Calculated properties

| compound | space group | case | theory | remark | result |
|---|---|---|---|---|---|
| amorphous InGaZnO4 | - | Ga atom (bonded to 5 O; to 4 O without the defect; 3.14 Å from the defect) at an O vacancy (charge +2; the missing O was bonded to 2 In and 2 Zn; nearest metals Zn at 2.0 Å, In at 2.2 Å, In at 2.5 Å, Zn at 2.6 Å and Ga at 3.1 Å) | LAK on r²SCAN geometries | such values missed their lab check; a learned potential made the glass; includes a lasting rearrangement of the glass | gallium-71 quadrupolar coupling C_Q 13.6 MHz |
| Ni3Si | Pm-3m | O migration by the interstitial mechanism | r²SCAN | not checked against measurements | classical energy barrier to three-dimensional migration (no ZPE) 0.95 eV; E<sub>m</sub> (3D diffusion, with ZPE) 0.88 eV |
| *CHC → *C2 + *H on the Hf/N-terminated HfN(100) facet | - | - | r²SCAN+rVV10//rev-vdW-DF2 | the same calculation in rev-vdW-DF2 missed its lab check; the program warned about an electronic state | E<sub>TS</sub> − E<sub>IS</sub>, with the adsorbed reactant as initial state 1.51 eV |
| bare Mo(110) | - | bis(tert-butylimido)bis(dimethylamido)molybdenum adsorbed on a full inhibitor layer of aniline (bound by aniline → C6H6N* + ½ H2; 2.6 per nm²), less one molecule per cell,, 1.54 nm² cell | rev-vdW-DF2//r²SCAN+rVV10 | not checked against measurements | energy of molecular adsorption, with negative values meaning bound -0.91 eV |
| Cr substituting for S in free-standing monolayer 2H-MoS<sub>2</sub> | - | - | rev-vdW-DF2 | such values missed their lab check | (+1/0) defect level above the top of the valence band 0.21 eV; (+1/0) defect level below the bottom of the conduction band 1.52 eV; CTL (+1/0) w.r.t. vacuum -5.95 eV; (0/-1) defect level above the top of the valence band 1.24 eV; (0/-1) defect level below the bottom of the conduction band 0.49 eV; CTL (0/-1) w.r.t. vacuum -4.92 eV |
| interstitial Co inside the layer in free-standing monolayer 2H-MoTe2 | - | - | HSE06 | the spin is unsure; such sites, shapes and spins missed their lab check | net spin magnetic moment (q = -1) 4 μB; net spin magnetic moment (q = -2) 3 μB |
| substitutional chlorine impurity (Cl_O) in an amorphous oxide of In and Ga in the atomic ratio 1:5 | - | at an O site originally bonded to Ga at 1.87 Å, Ga at 1.89 Å, In at 2.13 Å | DD-PBE0 | a learned potential made the glass; not checked against measurements; one site in one model; includes a lasting rearrangement of the glass | (+1/-1) defect level below the bottom of the conduction band 0.15 eV |
| bcc Mo(110) / 3 atomic planes of N-terminated rock-salt TiN(111) / fcc Cu(111) junction | - | listed from the bottom up, matched at 10:9:12 surface cells, strained by up to 1.9%, each crystal's close-packed rows turned from the last one's by 0° then 29° | RPBE | the same calculation in r2SCAN missed its lab check; an idealized interface | work of adhesion of the interface between the lower Mo and the TiN layer 6.77 J/m2; adhesion strength as work of adhesion, TiN to overlying Cu 1.16 J/m2 |
| rhombohedral NbLiO<sub>3</sub> | R3c | sodium atom occupying a niobium lattice site (NaNb) | DD-RSH-CAM | this charge state isn't settled | shortest Na–O separation, defect charge +4 2.13 Å; distance of the Na atom from the lattice site, charge +4 1.17 Å; shortest Na–O separation, defect charge +3 2.09 Å; distance of the Na atom from the lattice site, charge +3 0.78 Å; shortest Na–O separation, defect charge +1 2.06 Å; distance of the Na atom from the lattice site, charge +1 0.62 Å |
| amorphous multicomponent oxide with In, Ga and Zn cations in a mole ratio of 3:2:1 | - | In atom (bonded to 5 O and 1 H; to 5 O without the defect; 2.00 Å from the defect) at interstitial H (charge -1; as H on metal; nearest metals In at 1.9 Å, In at 2.0 Å, Ga at 2.8 Å, Ga at 3.0 Å and In at 3.5 Å) | LAK on r²SCAN geometries | such values missed their lab check, which had only other elements; a learned potential made the glass; the structure isn't a minimum in HSE06; usually not the lowest form at this charge | QCC C_Q for In-115 -148 MHz |
| the reaction CHC* → CH* + C* on Si-terminated C54-TiSi2(111) | - | - | rev-vdW-DF2 | this method missed its lab check; the surface itself rearranges | E<sub>TS</sub> − E<sub>IS</sub>, with the adsorbed reactant as initial state 0.85 eV |
| H interstitial in an amorphous In-Zn mixed oxide (In:Zn = 1:3 by moles of metal) | - | 153-atom sample no. 3 | HSE06 | a learned potential made the glass; the activation energy is too high, to judge by measurements | long-range E<sub>m</sub> from the lowest-energy site in the +1 charge state 1.53 eV |
| wurtzite GaN | P63mc | vacancy of Ga, charge -1, spin 1, about Cs symmetry, nucleus: Ga with 4 N at 1.92 to 1.95 Å, 1.93 Å from the atom with the most spin, mean of 2 alike | PBEsol on HSE06 geometries | the isotropic part lacks core polarization | isotropic hf interaction constant a of ⁶⁹Ga -39.2 MHz; ⁶⁹Ga anisotropic hyperfine parameter b (A∥ = a + 2b) 1.55 MHz |
| gaseous IrO2Cl2⁺ | - | singlet, cation of: dichlorodioxoiridium | r²SCAN-D4//ωB97X-D3(BJ) | - | singlet–triplet splitting ΔE<sub>ST</sub> (triplet minus singlet, no ZPE) 0.16 eV |
| gas-phase dissociation TeEtF → TeF + C2H5 | - | - | r²SCAN-D4//ωB97X-D3(BJ) | not checked against measurements | ΔE<sub>diss</sub>(0 K) 2.05 eV |
| Ge(001)-(2×1):H surface, apart from the reacting sites | - | reaction SiHCl3(g) → SiHCl2* + Cl* (dissociative adsorption) at the two atoms of one dimer (bare Ge and bare Ge), 2.56 nm² cell | r²SCAN+rVV10 | - | transition-state interatomic distance of the Si–Ge bond made in the reaction 2.85 Å; transition-state interatomic distance of the Cl–Ge bond made in the reaction 2.53 Å; d(Si–Cl) at the TS (bond cleaved) 2.18 Å; lower bound on ν‡ (imaginary mode, absolute value) 65 cm^-1 |
| V + Ba system (two neutral atoms in free space) | - | lowest electronic state found, head-on collision, by centre-of-mass energy | scalar-relativistic r²SCAN | not checked against measurements | minimum internuclear distance at a collision energy of 300 eV 0.866 Å; minimum internuclear distance at a collision energy of 1000 eV 0.615 Å; minimum internuclear distance at a collision energy of 3000 eV 0.4379 Å |
| ferroelectric TaLiO<sub>3</sub> | R3c | titanium atom occupying a lithium lattice site (TiLi) | DD-RSH-CAM | this method missed its lab check | highest stable charge q 3 e; lowest stable charge state q -1 e |
| tin-doped HfO<sub>2</sub>, antipolar orthorhombic phase (Pbca), dopant concentration 6.25% of cation sites | - | stress-free, one quasi-random Hf30Sn2O64 cell | PBEsol | not checked against measurements | energy above the polar orthorhombic phase (Pca2_1) -15.4 meV per formula unit |
| SiGe:N (F-43m, N_N = 3.7×10²⁰ cm⁻³, 1.56% of Si sites) | - | ordered alloy, periodic array of neutral dopants, at the undoped r2SCAN lattice, no spin-orbit coupling | LAK on r²SCAN geometries | not checked against measurements; one dopant per cell can't show mixed charge states | number of free carriers per dopant atom in the host bands 0.00 |
| gas-phase dissociative electron attachment e⁻ + InMe2(CF3) → InMe(CF3)⁻ + CH3 | - | - | r²SCAN-D4//ωB97X-D3(BJ) | not checked against measurements | E<sub>th</sub> (thermochemical, 0 K) 0.46 eV |
| tetragonal (P42/nmc) HfO2 with Y on 6.25% of the cation sites, compensating vacancies on 1.56% of the O sites and uncompensated vacancies on 1.56% of the O sites | - | stress-free, one quasi-random Hf30Y2O62 cell | HSE06 on r²SCAN+rVV10 geometries | not checked against measurements; the tetragonal cell is distorted, and is tetragonal only on average | computed energy band gap (counting any defect levels) 2.27 eV |
| aqueous conversion of [Zn(C5H8NO2)(H2O)4]⁺ (octahedral, singlet, ligand bound by 1 amine N and 1 carboxyl O) to [Zn(C5H8NO2)(H2O)3]⁺ (trigonal bipyramidal, singlet, ligand bound by 1 amine N and 1 carboxyl O) | - | balanced by liquid water; ligand, in any protonation state: L-prolinate | PBE0-D3(BJ)/SMD//B3LYP-D4 with no outer waters | not checked against measurements | standard-state Gibbs free energy change (25 °C) -1.1 kJ mol⁻¹ |
| SiMe(OMe)3 adsorbed on hydroxylated α-Al2O3(0001), with 15.3 bridging OH per nm² | - | coverage 0.73 per nm², intact | r²SCAN+rVV10 | - | shortest H···O hydrogen-bond distance (surface O-H donor) 1.92 Å; maximum adsorption-induced C–O bond length change 0.014 Å |